{"compound": "Ag2 Cu1 Pd6 V3", "space_group": "Cmmm, no. 65", "method": "LDA", "remark": "doubtful: it includes the strain energy of another functional's geometry", "energy of mixing from VPd2Ag and VPd2Cu in the P4/mmm structure [meV/atom]": 11.64}